{"compound": "CoFe2", "space_group": "P-3m1", "method": "r2SCAN", "lattice constant a [Å]": 4.009, "lattice constant c [Å]": 4.924, "density [g/cm³]": 8.268, "mean distance to the nearest neighbour [Å]": 2.455, "shortest distance from Fe to its first shell of neighbours [Å]": 2.454, "longest distance from Fe to its first shell of neighbours [Å]": 2.464}